Computed values

Within r2SCAN+rVV10, C2/m NbSb2(20-1) on I41/a BaMoO4(101) is found to have a minimum interfacial distance of 3.37 Å and a dipole-induced potential shift at the interface of 0.917 eV.
Fm-3m Pb(111) on Fm-3m SnF3(111) was studied in r2SCAN+rVV10, where its minimum interfacial distance equals 2.64 Å and its dipole-induced potential shift at the interface equals -1.01 eV.
a film of NdGa$_2$(10$\bar{1}$1) on Ag$_2$SeO$_4$(011) was studied in r2SCAN+rVV10, where its minimum interfacial distance equals 1.91 Å and its dipole-induced potential shift at the interface equals -1.07 eV.
a film of Nb$_2$GaC(0001) on Sr$_3$P$_2$O$_8$(0001) was studied in r2SCAN+rVV10, where its minimum interfacial distance equals 3.02 Å and its dipole-induced potential shift at the interface equals 2.44 eV.
a film of TmTl(110) on Ca$_3$PN(110) was studied in r2SCAN+rVV10, where its minimum interfacial distance equals 2.13 Å and its dipole-induced potential shift at the interface equals 2.35 eV.
Within r2SCAN+rVV10, a film of cubic C(110) on trigonal SiO$_2$(10$\bar{1}$1), lattice match 2 is found to have a minimum interfacial distance of 1.37 Å.
Within r2SCAN+rVV10, a film of NbB(010) on InBr(010) is found to have a minimum interfacial distance of 2.80 Å and a dipole-induced potential shift at the interface of 1.29 eV.
Cmcm TiSi2(001) on I-4 BAsO4(100) was studied in r2SCAN+rVV10, where its minimum interfacial distance equals 1.66 Å and its dipole-induced potential shift at the interface equals -0.983 eV.
Within r2SCAN+rVV10, P63/mmc Mg(10-10) on P4132 Ta3Al2C(100) is found to have a minimum interfacial distance of 2.19 Å and a ΔΦ (Mg relative to Ta$_3$Al$_2$C) of -0.408 eV.
a film of Ta(110) on RbTmS$_2$(10$\bar{1}$4) was studied in r2SCAN+rVV10, where its minimum interfacial distance equals 2.57 Å and its dipole-induced potential shift at the interface equals 2.91 eV.
a film of Ta(100) on Ba$_2$ZnSb$_2$(010) was studied in r2SCAN+rVV10, where its minimum interfacial distance equals 2.90 Å and its dipole-induced potential shift at the interface equals 1.36 eV.
Fm-3m Pt(110) on R3m RbIO3(11-20) was studied in r2SCAN+rVV10, where its minimum interfacial distance equals 2.04 Å and its dipole-induced potential shift at the interface equals 1.18 eV.
Within r2SCAN+rVV10, a film of W$_5$Si$_3$(110) on AlP(110) is found to have a minimum interfacial distance of 2.33 Å and a dipole-induced potential shift at the interface of -0.136 eV.
Within r2SCAN+rVV10, a film of Pd(100) on SrSnO$_3$(010) is found to have a minimum interfacial distance of 2.11 Å and a dipole-induced potential shift at the interface of 0.171 eV.
a film of PtSe$_2$(0001) on BaS(100) was studied in r2SCAN+rVV10, where its minimum interfacial distance equals 3.47 Å and its dipole-induced potential shift at the interface equals 0.922 eV.
a film of Cu(111) on Li$_3$P(10$\bar{1}$0), lattice match 2 was studied in r2SCAN+rVV10, where its minimum interfacial distance equals 2.34 Å and its dipole-induced potential shift at the interface equals 2.66 eV.